Within B3LYP-D4/C-PCM, the third transition state for Si–N bond cleavage by aqueous OH⁻ in the silicon nitride cluster model SiF3-N(SiH3)2 (6 further explicit waters, etchant at 1 mol/L, associative path; at this point: 3 H transfers) is found to have a Si–N_LG distance (LG: leaving group) of 1.921 Å and a magnitude of the unstable-mode frequency of 576 1/cm.
Within ωB97M-V/SMD//B3LYP-D4, the combined attack of H3PO4 and H3O⁺ on a SiF3-OSi(OH)3 cluster representing SiO2 with Si–O bond rupture in aqueous medium (with 3 extra water molecules treated explicitly, 1 mol L⁻¹ preassembled etchant, via an associative pathway) (remark: this method missed its lab check; in ωB97M-V/SMD it lies below a neighboring minimum, so is no barrier from that side) is found to have a Gibbs energy of activation for TS1 measured from the separated reactants (Si-O formation and H transfer, 25 °C) of 28.8 kJ mol⁻¹.
Within PBEsol on HSE06 geometries, a Ga dangling bond (backed by three N) with added O (charge +1; 0.3 Å into the GaN from the interface at the Ga face (0001) of GaN; nearest its centre are Ga at 0.9 Å, O at 0.9 Å and N at 1.8 Å) in a stack of SiO2 on the polar faces of GaN (remark: atoms' shifts narrowly missed their lab check; one small model of the interface) is found to have an initial-state Ga 2p core-electron binding energy shift (ΔCEBE) induced by the defect on one atom lying 3.1 Å from its centre, the higher in value of 2 classes at that radius of 0.47 eV, a defect-induced initial-state ΔE_B(O 1s) for one atom at a distance of 3.2 Å from the defect center of 0.58 eV, a defect-induced initial-state ΔE_B(Ga 2p) for one atom at a distance of 3.2 Å from the defect center of 0.48 eV, a defect-induced initial-state ΔE_B(Ga 2p) for one atom at a distance of 3.3 Å from the defect center of 0.82 eV, a defect-induced initial-state ΔE_B(O 1s) for one atom at a distance of 3.4 Å from the defect center of 0.42 eV and a defect-induced initial-state ΔE_B(Ga 2p) for one atom at a distance of 3.5 Å from the defect center of 0.53 eV.
The reaction O-Al(iBu)2* + NH3 → O-Al(iBu)(NH2)* + isobutane (co-reactant's ligand exchange; following O-H* + Al(iBu)3 → O-Al(iBu)2* + isobutane; the grafted Al is bonded to one O and one OH of the surface) on α-cristobalite SiO2(101) with 4.9 single silanols per nm² (1.63 nm² cell) was studied in HSE06-D3(BJ)//r2SCAN+rVV10 (remark: not checked against measurements), where its energy of the separated products relative to the separated reactants equals -0.48 eV, its reaction energy ΔE at the best site sampled, with reactants and products at infinite separation equals -1.15 eV, its net energy change for adsorption plus surface reaction, starting from separated reactants and excluding product desorption equals -0.76 eV and its desorption energy of the gaseous byproduct equals 0.28 eV.